Computed values

Within LAK on r2SCAN geometries, Lu-doped InGaZnO4 (R3m, 6.25% of Zn sites, 7.7×10²⁰ cm⁻³) (non-SOC calculation, crystal with distinct Ga and Zn layers, ordered array of charge-neutral dopants, undoped lattice constants from r2SCAN) (remark: not checked against measurements) is found to have a shift of the valence band edge on doping (aligned at the host's cores) of -0.076 eV, a spectral weight kept by the valence band edge of 87 %, a share of the valence band edge on Lu of 0.3 %, a shift of the conduction band edge on doping (aligned at the host's cores) of 0.002 eV, a spectral weight kept by the conduction band edge of 99 % and a share of the conduction band edge on Lu of 0.9 %.
Within TASK on r2SCAN geometries, Sn-doped InGaZnO4 (R3m, 25% of Zn sites substituted, 3.1×10²¹ cm⁻³) (non-SOC calculation, crystal with distinct Ga and Zn layers, ordered array of charge-neutral dopants, undoped lattice constants from r2SCAN) (remark: not checked against measurements) is found to have a shift of the valence band edge on doping (aligned at the host's cores) of -0.390 eV, a spectral weight kept by the valence band edge of 77 % and a share of the valence band edge on Sn of 0.6 %.
Within LAK on r2SCAN geometries, P-doped SiGe (F-43m, 3.7×10²⁰ cm⁻³, 1.56% of Si sites substituted) (non-SOC calculation, ordered alloy host at its undoped r2SCAN lattice constants, periodic neutral impurity array) (remark: not checked against measurements) is found to have a shift of the valence band edge on doping (aligned at the host's cores) of -0.027 eV, a spectral weight kept by the valence band edge of 99 %, a share of the valence band edge on P of 0.6 %, a shift of the conduction band edge on doping (aligned at the host's cores) of -0.041 eV, a spectral weight kept by the conduction band edge of 96 % and a share of the conduction band edge on P of 3.5 %.
3C-SiC (F-43m) with Sb on 3.7% of the Si sites (1.8×10²¹ cm⁻³) (periodic array of neutral dopants, at the undoped r2SCAN lattice, no spin-orbit coupling) was studied in DFT-r2SCAN (remark: not checked against measurements), where its shift of the valence band edge on doping (aligned at the host's cores) equals -0.070 eV, its spectral weight kept by the valence band edge equals 99 %, its share of the valence band edge on Sb equals 1.9 %, its shift of the conduction band edge on doping (aligned at the host's cores) equals -0.103 eV, its spectral weight kept by the conduction band edge equals 99 % and its share of the conduction band edge on Sb equals 9.3 %.
Within TASK on r2SCAN geometries, heavily tin-doped SiGe (F-43m, 1.5×10²¹ dopant atoms/cm³ on 6.25% of the germanium sites) (non-SOC calculation, ordered alloy host at its undoped r2SCAN lattice constants, periodic neutral impurity array) (remark: not checked against measurements) is found to have a shift of the valence band edge on doping (aligned at the host's cores) of 0.052 eV, a spectral weight kept by the valence band edge of 98 %, a share of the valence band edge on Sn of 5.9 %, a shift of the conduction band edge on doping (aligned at the host's cores) of 0.003 eV, a spectral weight kept by the conduction band edge of 99 % and a share of the conduction band edge on Sn of 3.8 %.
InGaZnO4 (R3m) with Sn on 6.25% of the In sites (7.7×10²⁰ cm⁻³) (crystal with Ga and Zn in separate layers, periodic array of neutral dopants, at the undoped r2SCAN lattice, no spin-orbit coupling) was studied in LAK on r2SCAN geometries (remark: not checked against measurements), where its shift of the valence band edge on doping (aligned at the host's cores) equals 0.007 eV, its spectral weight kept by the valence band edge equals 100 %, its share of the valence band edge on Sn equals 0.0 %, its shift of the conduction band edge on doping (aligned at the host's cores) equals -0.069 eV, its spectral weight kept by the conduction band edge equals 99 % and its share of the conduction band edge on Sn equals 2.5 %.
Within HSE06 on r2SCAN geometries, In-doped SiGe (F-43m, 8.7×10²⁰ cm⁻³, 3.7% of Ge sites substituted) (non-SOC calculation, ordered alloy host at its undoped r2SCAN lattice constants, periodic neutral impurity array) (remark: not checked against measurements) is found to have a shift of the valence band edge on doping (aligned at the host's cores) of 0.263 eV, a spectral weight kept by the valence band edge of 83 %, a share of the valence band edge on In of 8.6 %, a shift of the conduction band edge on doping (aligned at the host's cores) of 0.062 eV, a spectral weight kept by the conduction band edge of 97 % and a share of the conduction band edge on In of 1.6 %.
InP (F-43m) with Si on 6.25% of the In sites (1.2×10²¹ cm⁻³) (periodic array of neutral dopants, at the undoped r2SCAN+rVV10 lattice, no spin-orbit coupling) was studied in DFT-r2SCAN (remark: not checked against measurements), where its shift of the valence band edge on doping (aligned at the host's cores) equals -0.118 eV, its spectral weight kept by the valence band edge equals 93 %, its share of the valence band edge on Si equals 0.6 %, its shift of the conduction band edge on doping (aligned at the host's cores) equals -0.205 eV, its spectral weight kept by the conduction band edge equals 94 % and its share of the conduction band edge on Si equals 3.6 %.
P63mc ZnO containing 2.6×10²¹ cm⁻³ of La_Zn substitutional defects (6.25% of Zn sites) (regularly spaced neutral dopants, constrained to the pristine r2SCAN cell, no SO coupling) was studied in DFT-r2SCAN (remark: not checked against measurements), where its shift of the valence band edge on doping (aligned at the host's cores) equals 0.043 eV, its spectral weight kept by the valence band edge equals 74 %, its share of the valence band edge on La equals 0.1 %, its shift of the conduction band edge on doping (aligned at the host's cores) equals 0.065 eV, its spectral weight kept by the conduction band edge equals 86 % and its share of the conduction band edge on La equals 3.0 %.
Si-doped InGaZnO4 (R3m, 11.1% of Zn sites substituted, 1.4×10²¹ cm⁻³) (non-SOC calculation, crystal with distinct Ga and Zn layers, ordered array of charge-neutral dopants, undoped lattice constants from r2SCAN) was studied in TASK on r2SCAN geometries (remark: not checked against measurements), where its shift of the valence band edge on doping (aligned at the host's cores) equals -0.160 eV, its spectral weight kept by the valence band edge equals 64 %, its share of the valence band edge on Si equals 0.1 %, its shift of the conduction band edge on doping (aligned at the host's cores) equals -0.196 eV, its spectral weight kept by the conduction band edge equals 98 % and its share of the conduction band edge on Si equals 0.7 %.
Within HSE06 on r2SCAN geometries, Ia-3 In2O3 with 9.5×10²⁰ Si atoms/cm³ occupying 3.12% of the In positions (neutral impurity under periodic boundary conditions, site surrounded by 6 O, site-symmetry group -3, cell held at the undoped r2SCAN lattice, without spin-orbit coupling) (remark: not checked against measurements; another form is close in energy, and other methods may prefer it) is found to have a shift of the valence band edge on doping (aligned at the host's cores) of 0.019 eV, a spectral weight kept by the valence band edge of 87 %, a share of the valence band edge on Si of 0.0 %, a shift of the conduction band edge on doping (aligned at the host's cores) of -0.165 eV, a spectral weight kept by the conduction band edge of 98 % and a share of the conduction band edge on Si of 1.1 %.
2H-MoS2 (P63/mmc) with Br on 6.25% of the S sites (2.3×10²¹ cm⁻³) (bulk layered crystal, periodic array of neutral dopants, at the undoped r2SCAN+rVV10 lattice, no spin-orbit coupling) was studied in LAK on r2SCAN+rVV10 geometries (remark: not checked against measurements; its carriers are neither clearly free nor bound), where its shift of the valence band edge on doping (aligned at the host's cores) equals -0.049 eV, its spectral weight kept by the valence band edge equals 96 %, its share of the valence band edge on Br equals 0.4 % and its spin splitting of the valence band edge (minority minus majority) equals 0.082 eV.
Within LAK on r2SCAN geometries, Ga-doped SiGe (F-43m, 8.7×10²⁰ cm⁻³, 3.7% of Ge sites substituted) (non-SOC calculation, ordered alloy host at its undoped r2SCAN lattice constants, periodic neutral impurity array) (remark: not checked against measurements) is found to have a shift of the valence band edge on doping (aligned at the host's cores) of 0.137 eV, a spectral weight kept by the valence band edge of 95 %, a share of the valence band edge on Ga of 5.1 %, a shift of the conduction band edge on doping (aligned at the host's cores) of 0.068 eV, a spectral weight kept by the conduction band edge of 99 % and a share of the conduction band edge on Ga of 1.2 %.
Sn-doped SiGe (F-43m, 7.3×10²⁰ cm⁻³, 3.12% of Ge sites substituted) (non-SOC calculation, ordered alloy host at its undoped r2SCAN lattice constants, periodic neutral impurity array) was studied in LAK on r2SCAN geometries (remark: not checked against measurements), where its shift of the valence band edge on doping (aligned at the host's cores) equals 0.026 eV, its spectral weight kept by the valence band edge equals 99 %, its share of the valence band edge on Sn equals 3.3 %, its shift of the conduction band edge on doping (aligned at the host's cores) equals 0.002 eV, its spectral weight kept by the conduction band edge equals 99 % and its share of the conduction band edge on Sn equals 1.8 %.
Within HSE06 on r2SCAN geometries, Zn-doped InAs (F-43m, 6.6×10²⁰ cm⁻³, 3.7% of In sites substituted) (neutral dopants in a periodic supercell, lattice constants fixed at the undoped r2SCAN+rVV10 values, without SOC) (remark: not checked against measurements) is found to have a shift of the valence band edge on doping (aligned at the host's cores) of 0.078 eV, a spectral weight kept by the valence band edge of 99 %, a share of the valence band edge on Zn of 1.3 %, a shift of the conduction band edge on doping (aligned at the host's cores) of 0.062 eV, a spectral weight kept by the conduction band edge of 100 % and a share of the conduction band edge on Zn of 1.4 %.
InP (F-43m) with Cd on 6.25% of the In sites (1.2×10²¹ cm⁻³) (periodic array of neutral dopants, at the undoped r2SCAN+rVV10 lattice, no spin-orbit coupling) was studied in LAK on r2SCAN geometries (remark: not checked against measurements), where its shift of the valence band edge on doping (aligned at the host's cores) equals 0.134 eV, its spectral weight kept by the valence band edge equals 96 %, its share of the valence band edge on Cd equals 3.7 %, its shift of the conduction band edge on doping (aligned at the host's cores) equals 0.111 eV, its spectral weight kept by the conduction band edge equals 98 % and its share of the conduction band edge on Cd equals 1.6 %.
Sb-doped In2O3 (Ia-3, 6.25% of In sites substituted, 1.9×10²¹ cm⁻³) (neutral dopants periodically arranged on sites with 6-fold oxygen coordination, undoped lattice constants from r2SCAN, SOC omitted) was studied in TASK on r2SCAN geometries (remark: not checked against measurements), where its shift of the valence band edge on doping (aligned at the host's cores) equals -0.057 eV, its spectral weight kept by the valence band edge equals 95 % and its share of the valence band edge on Sb equals 0.3 %.
Si-doped GaAs (F-43m, 8.1×10²⁰ cm⁻³, 3.7% of Ga sites substituted) (regularly spaced neutral dopants, constrained to the pristine r2SCAN cell, no SO coupling) was studied in DFT-r2SCAN (remark: not checked against measurements), where its shift of the valence band edge on doping (aligned at the host's cores) equals -0.061 eV, its spectral weight kept by the valence band edge equals 98 %, its share of the valence band edge on Si equals 0.4 %, its shift of the conduction band edge on doping (aligned at the host's cores) equals -0.145 eV, its spectral weight kept by the conduction band edge equals 85 % and its share of the conduction band edge on Si equals 6.2 %.
Within LAK on r2SCAN geometries, Fd-3m Ge_(1−x)Te_x with x = 1.56% (6.8×10²⁰ substitutional Te atoms per cm³) (periodically repeated neutral dopants, lattice constants fixed at the undoped r2SCAN values, no SOC, L-point conduction band edge) (remark: not checked against measurements) is found to have a shift of the valence band edge on doping (aligned at the host's cores) of -0.095 eV, a spectral weight kept by the valence band edge of 98 %, a share of the valence band edge on Te of 2.4 %, a spin splitting of the valence band edge (minority minus majority) of 0.000 eV, a shift of the conduction band edge on doping (aligned at the host's cores) of -0.123 eV and a spectral weight kept by the conduction band edge of 92 %.
Within TASK on r2SCAN geometries, InAs (F-43m) with Cd on 3.12% of the In sites (5.6×10²⁰ cm⁻³) (periodic array of neutral dopants, at the undoped r2SCAN+rVV10 lattice, no spin-orbit coupling) (remark: not checked against measurements) is found to have a shift of the valence band edge on doping (aligned at the host's cores) of 0.073 eV, a spectral weight kept by the valence band edge of 98 %, a share of the valence band edge on Cd of 1.9 %, a shift of the conduction band edge on doping (aligned at the host's cores) of 0.074 eV, a spectral weight kept by the conduction band edge of 99 % and a share of the conduction band edge on Cd of 1.2 %.
Within HSE06 on r2SCAN geometries, P63mc ZnO containing 2.6×10²¹ cm⁻³ of Nb_Zn substitutional defects (6.25% of Zn sites) (regularly spaced neutral dopants, constrained to the pristine r2SCAN cell, no SO coupling) (remark: not checked against measurements) is found to have a shift of the valence band edge on doping (aligned at the host's cores) of -0.032 eV, a spectral weight kept by the valence band edge of 73 %, a share of the valence band edge on Nb of 0.1 %, a spin splitting of the valence band edge (minority minus majority) of 0.023 eV, a shift of the conduction band edge on doping (aligned at the host's cores) of -0.264 eV and a spectral weight kept by the conduction band edge of 94 %.
3C-SiC (F-43m) with Ga on 1.56% of the C sites (7.6×10²⁰ cm⁻³) (periodic array of neutral dopants, at the undoped r2SCAN lattice, no spin-orbit coupling) was studied in TASK on r2SCAN geometries (remark: not checked against measurements), where its shift of the valence band edge on doping (aligned at the host's cores) equals -0.120 eV, its spectral weight kept by the valence band edge equals 83 %, its share of the valence band edge on Ga equals 1.1 %, its spin splitting of the valence band edge (minority minus majority) equals 0.014 eV, its shift of the conduction band edge on doping (aligned at the host's cores) equals 0.013 eV and its spectral weight kept by the conduction band edge equals 98 %.
ZnO in the P63mc structure containing 8.8×10²⁰ aluminum impurities per cubic centimeter on 2.08% of the zinc lattice positions (regularly spaced neutral dopants, constrained to the pristine r2SCAN cell, no SO coupling) was studied in HSE06 on r2SCAN geometries (remark: not checked against measurements), where its shift of the valence band edge on doping (aligned at the host's cores) equals -0.036 eV, its spectral weight kept by the valence band edge equals 92 %, its share of the valence band edge on Al equals 0.1 %, its shift of the conduction band edge on doping (aligned at the host's cores) equals -0.128 eV, its spectral weight kept by the conduction band edge equals 100 % and its share of the conduction band edge on Al equals 0.7 %.
Within TASK on r2SCAN geometries, P63mc ZnO containing 1.2×10²¹ cm⁻³ of H_O substitutional defects (2.78% of O sites) (neutral dopant in a 3m configuration, repeated periodically, cell clamped at the dopant-free r2SCAN lattice, SO coupling ignored) (remark: not checked against measurements; another form is close in energy, and other methods may prefer it) is found to have a shift of the valence band edge on doping (aligned at the host's cores) of -0.029 eV, a spectral weight kept by the valence band edge of 88 %, a share of the valence band edge on H of 0.0 %, a shift of the conduction band edge on doping (aligned at the host's cores) of 0.121 eV, a spectral weight kept by the conduction band edge of 96 % and a share of the conduction band edge on H of 2.2 %.
Within TASK on r2SCAN geometries, heavily yttrium-doped InAs (F-43m, 1.1×10²¹ dopant atoms/cm³ on 6.25% of the indium sites) (neutral dopants in a periodic supercell, lattice constants fixed at the undoped r2SCAN+rVV10 values, without SOC) (remark: not checked against measurements) is found to have a shift of the valence band edge on doping (aligned at the host's cores) of -0.130 eV, a spectral weight kept by the valence band edge of 94 %, a share of the valence band edge on Y of 3.9 %, a shift of the conduction band edge on doping (aligned at the host's cores) of 0.224 eV, a spectral weight kept by the conduction band edge of 88 % and a share of the conduction band edge on Y of 1.1 %.
Within DFT-r2SCAN, O-doped InAs (F-43m, 2.8×10²⁰ cm⁻³, 1.56% of As sites substituted) (neutral dopants in a periodic supercell, lattice constants fixed at the undoped r2SCAN+rVV10 values, without SOC) (remark: not checked against measurements; its carriers are neither clearly free nor bound) is found to have a shift of the valence band edge on doping (aligned at the host's cores) of -0.028 eV, a spectral weight kept by the valence band edge of 95 % and a share of the valence band edge on O of 0.4 %.
Within DFT-r2SCAN, Be-doped InGaZnO4 (R3m, 6.25% of Zn sites, 7.7×10²⁰ cm⁻³) (non-SOC calculation, crystal with distinct Ga and Zn layers, ordered array of charge-neutral dopants, undoped lattice constants from r2SCAN) (remark: not checked against measurements) is found to have a shift of the valence band edge on doping (aligned at the host's cores) of -0.033 eV, a spectral weight kept by the valence band edge of 88 %, a share of the valence band edge on Be of 0.1 %, a shift of the conduction band edge on doping (aligned at the host's cores) of 0.007 eV, a spectral weight kept by the conduction band edge of 100 % and a share of the conduction band edge on Be of 0.3 %.
InAs (F-43m) with O on 3.7% of the As sites (6.6×10²⁰ cm⁻³) (periodic array of neutral dopants, at the undoped r2SCAN+rVV10 lattice, no spin-orbit coupling) was studied in HSE06 on r2SCAN geometries (remark: not checked against measurements; its carriers are neither clearly free nor bound), where its shift of the valence band edge on doping (aligned at the host's cores) equals -0.063 eV, its spectral weight kept by the valence band edge equals 91 % and its share of the valence band edge on O equals 0.7 %.
N-doped 4H-SiC (P6₃mc, 1.0×10²¹ cm⁻³, 2.08% of C sites substituted) (ordered array of neutral impurities on quasi-cubic (k) sites, 4 nearest-neighbor Si, pure host's r2SCAN lattice, local symmetry 3m, spin-orbit coupling neglected) was studied in TASK on r2SCAN geometries (remark: not checked against measurements; another form is close in energy, and other methods may prefer it), where its shift of the valence band edge on doping (aligned at the host's cores) equals -0.047 eV, its spectral weight kept by the valence band edge equals 98 %, its share of the valence band edge on N equals 0.6 %, its shift of the conduction band edge on doping (aligned at the host's cores) equals -0.100 eV, its spectral weight kept by the conduction band edge equals 99 % and its share of the conduction band edge on N equals 1.9 %.
Within DFT-r2SCAN, ZnO in the P63mc structure containing 8.8×10²⁰ molybdenum impurities per cubic centimeter on 2.08% of the zinc lattice positions (regularly spaced neutral dopants, constrained to the pristine r2SCAN cell, no SO coupling) (remark: not checked against measurements) is found to have a shift of the valence band edge on doping (aligned at the host's cores) of -0.014 eV, a spectral weight kept by the valence band edge of 84 %, a share of the valence band edge on Mo of 0.2 %, a spin splitting of the valence band edge (minority minus majority) of 0.003 eV, a shift of the conduction band edge on doping (aligned at the host's cores) of -0.043 eV and a spectral weight kept by the conduction band edge of 98 %.
Zn-doped GaAs (F-43m, 6.9×10²⁰ cm⁻³, 3.12% of Ga sites substituted) (regularly spaced neutral dopants, constrained to the pristine r2SCAN cell, no SO coupling) was studied in LAK on r2SCAN geometries (remark: not checked against measurements), where its shift of the valence band edge on doping (aligned at the host's cores) equals 0.084 eV, its spectral weight kept by the valence band edge equals 98 %, its share of the valence band edge on Zn equals 2.0 %, its shift of the conduction band edge on doping (aligned at the host's cores) equals 0.056 eV, its spectral weight kept by the conduction band edge equals 95 % and its share of the conduction band edge on Zn equals 0.4 %.
Within LAK on r2SCAN geometries, InGaZnO4 (R3m) with Si on 25% of the In sites (3.1×10²¹ cm⁻³) (crystal with Ga and Zn in separate layers, periodic array of neutral dopants, at the undoped r2SCAN lattice, no spin-orbit coupling) (remark: not checked against measurements) is found to have a shift of the valence band edge on doping (aligned at the host's cores) of 0.090 eV, a spectral weight kept by the valence band edge of 93 %, a share of the valence band edge on Si of 0.0 %, a shift of the conduction band edge on doping (aligned at the host's cores) of -0.207 eV, a spectral weight kept by the conduction band edge of 94 % and a share of the conduction band edge on Si of 3.7 %.